{"compound": "bare Ru(0001)", "system": "reaction AlEt3 → AlEt2* + Et* (AlEt3 = triethylaluminium) at a full inhibitor layer of butanethiol (bound by BuSH → C4H9S* + ½ H2; 5.7 per nm²), less one molecule per cell,, 1.57 nm² cell, gas at 10 Pa", "method": "transition-state theory on rev-vdW-DF2//r²SCAN+rVV10", "remark": "not checked against measurements; from a constrained structure, not a true saddle; the top may be a constrained point on the way into the layer; with estimated vibrations", "Arrhenius activation energy of the reaction from the adsorbed state (250 °C) [eV]": 0.74, "log10 of the rate constant of the reaction from the adsorbed state in s⁻¹ (250 °C)": 4.0, "log10 of the reverse rate constant in s⁻¹ (250 °C)": 6.1, "log10 of the forward rate per site in s⁻¹, ignoring the reverse reaction (250 °C)": -6.0}
{"compound": "amorphous SiO2 with 4.1 OH per 100 Å² of surface", "system": "reaction O-H* + Ir(MeCp)(chd) → O-Ir(chd)* + MeCpH (Ir(MeCp)(chd) = (1,3-cyclohexadiene)(methylcyclopentadienyl)iridium) at a full inhibitor layer of (dimethylamino)trimethylsilane (bound by SiMe3(NMe2) + H* → SiC3H9* + C2H7N; 2.8 per nm²), 1.45 nm² cell, gas at 10 Pa", "method": "transition-state theory on r²SCAN+rVV10", "remark": "not checked against measurements; from a constrained structure, not a true saddle; one patch of a glass that a learned potential made; the slab has a lower form; with estimated vibrations", "Arrhenius activation energy of the reaction from the adsorbed state (250 °C) [eV]": 3.79, "log10 of the prefactor of the reaction from the adsorbed state in s⁻¹ (250 °C)": 13.5, "log10 of the rate constant of the reaction from the adsorbed state in s⁻¹ (250 °C)": -23.0, "log10 of the reaction probability per collision (250 °C)": -36.4}
{"compound": "amorphous HfO2 with 6.7 OH per 100 Å² of surface", "system": "reaction [C8H17S]* + HfCp(NMe2)3 → NMe2* + [C8H17S]Hf(C5H5)(NMe2)2 (HfCp(NMe2)3 = (cyclopentadienyl)tris(dimethylamido)hafnium) at a full inhibitor layer of 1-octanethiol (bound by OctSH + OH* → C8H17S* + H2O; 4.2 per nm²), less one molecule per cell,, 1.19 nm² cell, gas at 10 Pa", "method": "transition-state theory on ωB97M-V//r²SCAN+rVV10", "remark": "not checked against measurements; from a constrained structure, not a true saddle; one patch of a glass that a learned potential made; with estimated vibrations", "Arrhenius activation energy of the reaction from the adsorbed state (250 °C) [eV]": 1.07, "log10 of the rate constant of the reaction from the adsorbed state in s⁻¹ (250 °C)": -2.2, "log10 of the reverse rate constant in s⁻¹ (250 °C)": 6.7, "log10 of the reaction probability per collision (250 °C)": -11.8}
{"compound": "TiN(111) capped by 1 ML O in the next-layer N positions, with one in three O bearing H", "system": "reaction Ru(PhEt)(Et-chd) → Ru(PhEt)* + Et-chd (with further changes of bonds; Ru(PhEt)(Et-chd) = (1-ethyl-1,4-cyclohexadiene)(ethylbenzene)ruthenium), 0.93 nm² cell, gas at 10 Pa", "method": "transition-state theory on rev-vdW-DF2//r²SCAN+rVV10", "remark": "this method missed its lab check on sticking probabilities; crowded by its periodic images; from a constrained structure, not a true saddle; with estimated vibrations", "Arrhenius activation energy of the reaction from the adsorbed state (250 °C) [eV]": 1.38, "log10 of the rate constant of the reaction from the adsorbed state in s⁻¹ (250 °C)": -2.8}
{"compound": "bare Cu(111)", "system": "reaction [C6H6N]* + Ir(MeCp)(chd) → MeCp* + [C6H6N]Ir(chd) (Ir(MeCp)(chd) = (1,3-cyclohexadiene)(methylcyclopentadienyl)iridium) at a full inhibitor layer of aniline (bound by aniline → C6H6N* + ½ H2; 5.4 per nm²), less one molecule per cell,, 1.48 nm² cell, gas at 10 Pa", "method": "transition-state theory on rev-vdW-DF2//r²SCAN+rVV10", "remark": "not checked against measurements; an inhibitor lifts off the surface, over an unknown barrier; from a constrained structure, not a true saddle; includes a rearrangement of the surface; the products lie above the transition state; the top may be a constrained point on the way into the layer; with estimated vibrations", "Arrhenius activation energy of the reaction from the adsorbed state (250 °C) [eV]": 2.33, "log10 of the rate constant of the reaction from the adsorbed state in s⁻¹ (250 °C)": -8.7, "log10 of the reverse rate constant in s⁻¹ (250 °C)": 5.7, "log10 of the reaction probability per collision (250 °C)": -23.2}